{"compound": "KNaLiAg3P2", "space_group": "R3m", "method": "SOGGA11-X", "E_onset (α = 10 μm⁻¹) [eV]": 2.940, "n(589 nm)": 2.935, "n(193 nm)": 1.553, "absorption index k at 193 nm": 2.017}
{"compound": "BPt4", "space_group": "R-3m", "method": "SCAN", "remark": "doubtful: it includes the strain energy of another functional's geometry", "ΔE_f [eV/atom]": -0.21}
{"compound": "Co6NiTa2V2", "space_group": "P3m1", "method": "DFT (r2SCAN)", "volume per atom [Å3/atom]": 12.3}
{"compound": "InSSc2", "space_group": "R-3m", "system": "ε_[1-100] = -3%, uniaxial", "method": "DFT (LDA)", "electronic density of states near the Fermi level (within about 0.2 eV) [states/eV per atom]": 0.490, "Fermi velocity averaged over the Fermi surface [10⁵ m/s]": 4.039, "strain energy E_s [meV per atom]": 5.972, "uniaxial stress σ (positive in tension) [GPa]": -3.244}
{"compound": "BePb3S2Se2", "space_group": "R3m", "method": "PET-OMAD-S (machine-learned potential)", "volume per atom [Å3/atom]": 28.3}
{"compound": "ScNi2", "space_group": "Fd-3m", "method": "PET-MAD-S 1.6 (machine-learned potential)", "lowest optical phonon frequency at Γ (imaginary shown as negative) [1/cm]": 122.6}
{"compound": "AgS", "space_group": "C2/c", "method": "DFT (r2SCAN)", "electronic density of states near the Fermi level (within about 0.4 eV) [states/eV per atom]": 0.388, "Hill shear modulus [GPa]": 14.54, "polycrystalline Young's modulus (Hill) [GPa]": 39.73, "isotropic Poisson ratio (VRH)": 0.366, "polycrystalline longitudinal sound velocity [km s⁻¹]": 3.433, "transverse acoustic velocity v_T in polycrystalline form [km s⁻¹]": 1.579}
{"compound": "CdGa2MgPt4", "space_group": "Cmmm", "method": "r²SCAN+rVV10", "ΔE_f [eV/atom]": -0.61}
{"compound": "Mo2S6W", "space_group": "P-6m2", "method": "GFN1-xTB (tight binding)", "remark": "doubtful: it relaxed to a cell whose proportions differ from the given one's by over 8%", "theoretical E_g [eV]": 0.81}
{"compound": "PbCdSTe", "space_group": "R3m", "system": "at 1.5 GPa", "method": "hybrid DFT (HSE06)", "theoretical E_g [eV]": 0.61}
{"compound": "silver metaphosphate (AgPO3)", "space_group": "R-3", "system": "cell parameters taken from AgVO3", "method": "DFT (LDA)", "remark": "doubtful", "reciprocal of the direction-averaged inverse hole effective mass [mₑ]": 1.517}
{"compound": "CuIn2S4Ti", "space_group": "Amm2", "method": "PBEsol+DMFT", "maximum dynamically screened moment of a d shell in the paramagnetic state [μB]": 0.404, "instantaneous d-shell moment (maximum over sites) [μB]": 1.561, "quasiparticle mass enhancement": 1.270}
{"compound": "YScN2", "space_group": "C2", "system": "-2% biaxial strain in the (010) plane", "method": "DFT (r2SCAN)", "theoretical E_g (direct) [eV]": 0.862}
{"compound": "NbMo8", "space_group": "I4/mmm", "method": "MACE-MPA-0 (machine-learned potential)", "lowest optical phonon frequency at Γ (imaginary shown as negative) [1/cm]": 137.1}
{"compound": "BeMg5SSe5", "space_group": "R3", "method": "DFT (r2SCAN)", "C33 [GPa]": 87.07, "C44 [GPa]": 19.37, "isotropic Poisson ratio (VRH)": 0.330, "polycrystalline longitudinal sound velocity [km s⁻¹]": 5.096, "transverse acoustic velocity v_T in polycrystalline form [km s⁻¹]": 2.568, "Debye temperature from elastic constants [K]": 297.6}
{"compound": "Ce2O2Cl5", "space_group": "Cmmm", "system": "-1.5% biaxial strain in the (010) plane", "method": "DFT (PBEsol)", "remark": "doubtful", "electronic density of states near the Fermi level (within about 0.2 eV) [states/eV per atom]": 0.629}
{"compound": "Co3Fe2Pt", "space_group": "P-3m1", "system": "ε_[0001] = +2.4%, uniaxial", "method": "WC", "net magnetic moment μ [μ_B/atom]": 1.74}
{"compound": "NiCuIn2", "space_group": "P-6m2", "method": "RPA@r²SCAN", "ΔE_f [eV/atom]": 0.09}
{"compound": "Cd2Mn", "space_group": "P4/mmm", "method": "DFT (LDA)", "remark": "not the ground state; doubtful: it includes the strain energy of another functional's geometry", "ΔE_f [eV/atom]": 0.46}
{"compound": "Ag2BaS3SeSi", "space_group": "Cmm2", "method": "DFT (PBEsol)", "remark": "doubtful", "average ε_∞": 7.054, "orientationally averaged refractive index in the long-wavelength limit": 2.656}
{"compound": "HgPbS2", "space_group": "I-42d", "method": "PET-MAD-S 1.6 (machine-learned potential)", "C11 [GPa]": 100.3, "C12 [GPa]": 60.29, "C13 [GPa]": 33.54, "C33 [GPa]": 25.03, "C44 [GPa]": 6.26}
{"compound": "titanium monosulfide (TiS)", "space_group": "P-6m2", "method": "DFT (LDA)", "electronic density of states near the Fermi level (within about 0.2 eV) [states/eV per atom]": 0.192, "Fermi velocity averaged over the Fermi surface [10⁵ m/s]": 2.247}
{"compound": "CdIP", "space_group": "Cmcm", "method": "r²SCAN+D3(BJ)", "bulk modulus [GPa]": 23}
{"compound": "ordered Cd0.25Hg0.75Te", "space_group": "I-42m", "method": "DFT (r2SCAN)", "unit cell dimension a [Å]": 6.569, "c-axis length [Å]": 13.14, "calculated density [g/cm3]": 7.171, "mean NN distance [Å]": 2.842, "d_min(Hg–first shell) [Å]": 2.846, "longest center-to-vertex distance in the Hg coordination polyhedron [Å]": 2.847}
{"compound": "Ca2SrTe3", "space_group": "C2/m", "system": "C2/m ordering", "method": "MACE-MPA-0 (machine-learned potential)", "Hill shear modulus [GPa]": 22.53, "polycrystalline Young's modulus (Hill) [GPa]": 55.23, "highest zone-center phonon frequency of the computed cell [1/cm]": 187.8, "energy per atom referenced to the Immm atomic arrangement [meV per atom]": -2.682, "isotropic Poisson ratio (VRH)": 0.226, "polycrystalline longitudinal sound velocity [km s⁻¹]": 3.795}
{"compound": "perovskite KO3U", "method": "hybrid DFT (HSE06)", "volume per atom [Å3/atom]": 15.8}
{"compound": "La2BiAs", "space_group": "P4/mmm", "method": "hybrid DFT (HSE06)", "theoretical E_g [eV]": 0.00}
{"compound": "CdCo2Fe", "space_group": "P4/mmm", "method": "DFT (PBEsol)", "net magnetic moment μ [μ_B/atom]": 1.42}
{"compound": "Pb3Hg2Te5", "space_group": "R-3m", "method": "DFT (PBEsol)", "volume per atom [Å3/atom]": 30.8}
{"compound": "LiMgFeO3", "space_group": "Imm2", "system": "-0.75% uniaxial strain along [001]", "method": "SCAN", "highest spin moment of any atom [μB]": 4.050}
{"compound": "bismuth antimonate (BiSbO4)", "space_group": "I4_1/amd", "method": "DFT (r2SCAN)", "calculated density [g/cm3]": 6.889, "mean NN distance [Å]": 1.968, "unit cell dimension a [Å]": 7.438, "c-axis length [Å]": 6.879, "Sb-site bond length averaged over the 4 nearest neighbours [Å]": 1.886}
{"compound": "Ag2SSe3SiZn", "space_group": "Cm", "method": "M06", "theoretical E_g [eV]": 2.17}